First-principles data

When a two-dimensional structure of GeSe2 is calculated with r2SCAN+D3(BJ), the ionization potential is 5.89 eV.
When a sheet of Bi2Se3 (two layers, parallel, Se over Se) is calculated with PBE+D4, the ionization potential is 5.69 eV.
We ran PBE+D3(BJ) on a sheet of Ga2SeS (two layers, turned 180°, S over Ga) (remark: doubtful) and found that its ionization potential is 5.47 eV.
When a two-dimensional structure of WTe2 (two monolayers stacked with a 180° twist, tellurium over hollow sites) is calculated with rev-vdW-DF2, the ionization potential is 4.92 eV.
When a sheet of MoS2 (two layers, parallel, S over S) is calculated with DFT (LDA), the ionization potential is 5.77 eV.
When a sheet of MoSeTe (two layers, turned 180°, Te over Mo) is calculated with revPBE (remark: doubtful), the ionization potential is 5.41 eV.
When a two-dimensional structure of Al2SeS (2L, θ = 0°, Se-over-hollow registry) is calculated with BLYP+D3 (remark: doubtful), the ionization potential is 5.40 eV.
When a two-dimensional structure of WSeTe (two monolayers stacked with a 180° twist, tellurium over hollow sites) is calculated with hybrid DFT (HSE06) (remark: doubtful), the ionization potential is 5.65 eV.
When a two-dimensional structure of PbBi2Te4 (bilayer, 0° twist, Te over deeper-lying Te) is calculated with r2SCAN+rVV10, the ionization potential is 5.19 eV.
When a sheet of GeC is calculated with rev-vdW-DF2, the ionization potential is 4.99 eV.
When a sheet of WS2 (two layers, parallel, S over W) is calculated with PBE+D3(BJ) (remark: doubtful), the ionization potential is 5.29 eV.
We ran PBE+D3 on a two-dimensional structure of InSe (double layer, interlayer rotation 180°, Se at the In top site) and found that its ionization potential is 5.66 eV.
We ran DFT (r2SCAN) on a two-dimensional structure of ScBiSe2Te (2L, twist angle 0°, Te aligned over a subsurface Se atom) (remark: doubtful) and found that its ionization potential is 6.53 eV.
When a two-dimensional structure of ZrNBr is calculated with DFT (LDA), the ionization potential is 6.52 eV.
When a two-dimensional structure of ZrSeTe (2L, parallel, top-layer Te over bottom-layer Se) is calculated with DFT (LDA) (remark: doubtful: the smearing may have much effect on the result), the ionization potential is 5.61 eV.
When a sheet of PtSe2 (two layers, parallel, Se over a deeper Se) is calculated with DFT (LDA), the ionization potential is 4.96 eV.